Calculated properties

derived from r²SCAN and from the RPA on formation and cohesion (on PBE's orbitals) run on Cl₆CsNb (F4̄3m) finished: shift in formation energy E_f due to the RPA correction = 0.15 eV per atom
derived from r²SCAN and from the RPA on formation and cohesion (on PBE's orbitals) run on fluorite-type H₂Nb finished: shift in formation energy E_f due to the RPA correction = 0.06 eV per atom